Computed values

Crystal	Space group	System	Theory	Remark	Result
Ag2HPS4	P1	point defect Si_P, 1 out of 4	HSE06	doubtful: it includes the strain energy of another functional's geometry	substitution energy -0.1 eV
ScHfCu	P4/nmm	-	PET-MAD-S 1.6 (machine-learned potential)	-	lowest optical phonon at the zone centre (negative if imaginary) 83.26 cm⁻¹
BaAg2In2	P4/nmm	-	WC	doubtful: it includes the strain energy of another functional's geometry	formation energy -0.3 eV per atom
PtAlO4	I41md	N substituting for O (next to 2 Al and 1 Pt), 1 in 16	PBEsol	-	substitution energy 3.9 eV
Y2InAlN4	Pm	point defect Si_Al, 1 out of 4	HSE06	-	calculated widest gap near the Fermi level 1.532 eV; calculated gap between filled and empty levels 0.000 eV
YSc4InN6	P-3m1	-	r2SCAN	-	lattice constant a 3.254 Å; lattice constant c 15.84 Å
MoSCl3	P-1	point defect O_Cl (site 2 of 3), 1 out of 24	HSE06+D3(BJ)	-	calculated widest gap near the Fermi level 2.063 eV; calculated gap between filled and empty levels 2.063 eV; net spin moment of the cell 7 μB; largest spin moment on one atom 0.801 μB
Hf2Zr2SnS10	C2/m	2D sheet, 2-layer stack	LDA	-	electron affinity 5.8 eV